formula & case & theory & remark & initial-state In 1s core-level binding energy shift relative to the In average in the defect-free film [eV] & ΔEB(In 1s, initial state) with respect to the same site in the defect-free cell [eV] \\
\hline
a-InGaZnO₄ & In atom (bonded to 5 O and 1 H; to 6 O without the defect; 1.95 Å from the defect) at an O vacancy holding one H (charge +1; as H on metal; the missing O was bonded to 3 In and 1 Ga; nearest metals In at 1.9 Å, In at 2.1 Å, Ga at 2.4 Å, In at 2.4 Å and Ga at 3.3 Å) & DFT (r2SCAN) & not checked against measurements; a learned potential made the glass; includes a lasting rearrangement of the glass; without the cell's charged background, about 0.2 eV higher per unit of positive charge; with the core hole its sign may differ & 0.07 & 0.33 \\